HISS+SOC gives orthorhombic Sc6SeTe (space group No. 38) ((001)-plane biaxial strain: +3%) (remark: doubtful: the average over energy may be far from the value at the Fermi level itself, and can even change the other way) a density of states within about 0.2 eV of the Fermi energy of 0.852 states/eV per atom.
MS-B86bl predicts that hexagonal Mn5Ni (space group No. 189) has a density of states within about 0.2 eV of the Fermi energy of 1.254 states/eV per atom.
LDA predicts that tetragonal Al3Cr4 (space group No. 139) (remark: doubtful) has a density of states within about 0.2 eV of the Fermi energy of 0.574 states/eV per atom, a spin polarisation in the vicinity of the Fermi level of 5.57 % and a maximum local spin moment of 1.000 μ_B.
MN15-L gives VCr7 (space group I4/mmm) a density of states within about 0.2 eV of the Fermi energy of 0.537 states/eV per atom.
optB88-vdW predicts that La4AuAg2In (space group R-3m) has a density of states within about 0.2 eV of the Fermi energy of 0.993 states/eV per atom.
r2SCAN predicts that tetragonal CdSeSnTe (space group No. 119) (constrained to the SnPbSeTe lattice) has a density of states within about 0.2 eV of the Fermi energy of 0.188 states/eV per atom.
r2SCAN gives rhombohedral C2Y3 (space group No. 166) a density of states within about 0.2 eV of the Fermi energy of 0.267 states/eV per atom.
BLYP gives Ti3Ta3Si4 (space group Amm2) a density of states within about 0.2 eV of the Fermi energy of 0.356 states/eV per atom.
rev-vdW-DF2 gives hexagonal vanadium ditelluride (space group No. 186) a density of states within about 0.2 eV of the Fermi energy of 0.664 states/eV per atom, a spin polarisation in the vicinity of the Fermi level of -1.25 % and a maximum local spin moment of 0.782 μ_B.
PBEsol predicts that rhombohedral BGa2InSb4 (space group No. 160) (P = 2 GPa) has a density of states within about 0.2 eV of the Fermi energy of 0.091 states/eV per atom.
SCAN gives cubic H3HgK (space group No. 221) a density of states within about 0.2 eV of the Fermi energy of 0.112 states/eV per atom.
r2SCAN predicts that Ba2Mn2Rh2As3P (space group C2) (at 1.5 GPa) has a density of states within about 0.2 eV of the Fermi energy of 0.544 states/eV per atom.
r2SCAN+D3(BJ) predicts that tetragonal Au2LaLi2 (space group No. 139) ((001) in-plane biaxial strain of +1.6%, no out-of-plane cell relaxation) has a density of states within about 0.2 eV of the Fermi energy of 0.466 states/eV per atom.
LDA gives B2 AlIr (space group No. 221) ((111)-plane biaxial strain: +1.5%) (remark: doubtful) a density of states within about 0.2 eV of the Fermi energy of 0.322 states/eV per atom and an avg. Fermi velocity v_F of 4.066 10⁵ m/s.
HSE06 gives hexagonal Mg7Zn (space group No. 187) (+0.5% uniaxial deformation along [1-100]) (remark: doubtful) a density of states within about 0.2 eV of the Fermi energy of 0.322 states/eV per atom.
LDA predicts that monoclinic La4PSTe2 (space group No. 10) has a density of states within about 0.2 eV of the Fermi energy of 0.475 states/eV per atom.
mBEEF predicts that orthorhombic S2Sc3Si (space group No. 71) ((001)-plane biaxial strain: -1%) has a density of states within about 0.2 eV of the Fermi energy of 0.287 states/eV per atom.
MS2 predicts that tetragonal BiScTa (space group No. 139) has a density of states within about 0.2 eV of the Fermi energy of 0.653 states/eV per atom.
PBEsol gives gamma-iron disilicide ((111) in-plane biaxial strain of +1.5%, no out-of-plane cell relaxation) a density of states within about 0.2 eV of the Fermi energy of 0.897 states/eV per atom, an avg. Fermi velocity v_F of 3.956 10⁵ m/s, a strain energy of 6.919 meV per atom and an average of the two in-plane principal stresses (tension taken as positive) of 5.684 GPa.
PBEsol predicts that PbSn2ZnS4 (space group P2/m) (on the lattice of PbSn2ZnSe4) has a density of states within about 0.2 eV of the Fermi energy of 0.042 states/eV per atom.
r2SCAN gives hexagonal GePdTi (space group No. 189) (+1.6% uniaxial deformation along [0001]) a density of states within about 0.2 eV of the Fermi energy of 0.524 states/eV per atom, a strain energy of 1.663 meV per atom and a σ_uniaxial (tensile > 0) of 1.798 GPa.
MGGAC gives Y5P4Sb (space group R-3m) a density of states within about 0.2 eV of the Fermi energy of 0.125 states/eV per atom.
HSE06 gives LaCoGaSi (space group Cmcm) (on the lattice of LaPtGaSi) a density of states within about 0.2 eV of the Fermi energy of 0.633 states/eV per atom.
r2SCAN gives rock-salt cadmium(II) oxide ((001)-plane biaxial strain: -1%) a density of states within about 0.2 eV of the Fermi energy of 0.038 states/eV per atom, a strain energy of 2.007 meV per atom and an average of the two in-plane principal stresses (tension taken as positive) of -2.433 GPa.